Simulation summary

| compound | theory | remark | result |
|---|---|---|---|
| Ta(OH)2I3 + H2O → Ta(OH)3I2 + HI (gas-phase protonolysis) | ωB97M-V//ωB97X-D3(BJ) | this method missed its lab check on activation energies | relative enthalpy ΔH of the singlet TS in step 1 of 2 at 298 K (separated reactants as zero) -13.1 kJ/mol |
| oxidative addition RhCl3(g) + Si2H6(g) → Rh(SiH3)2Cl3(g) | ωB97M-V//ωB97X-D3(BJ) | this method missed its lab check on activation energies; a ground state's spin is unsure; one step's saddle wasn't found in DFT | enthalpy of the transition state at 298 K relative to the separated reactants for step 2 of 2 on the triplet pathway -71.9 kJ/mol |
| oxidative addition IrCl3(g) + SiH2Cl2(g) → IrH(SiHCl2)Cl3(g) | PW6B95-D3(BJ)//ωB97X-D3(BJ) | the same calculation in ωB97M-V missed its lab check on activation energies; strong spin-orbit coupling is left out | enthalpy of the transition state at 298 K relative to the separated reactants for step 2 of 2 on the triplet pathway -66.1 kJ/mol |
| Ni(CH2CHCH2)2 + SiH3N(CH3)2 → Ni(CH2CHCH2)(N(CH3)2) + SiH3CH2CHCH2 ligand-transfer reaction in the gas phase | r²SCAN-D4//ωB97X-D3(BJ) | not checked against measurements | relative enthalpy ΔH of the singlet TS in step 1 of 2 at 298 K (separated reactants as zero) 115.7 kJ/mol |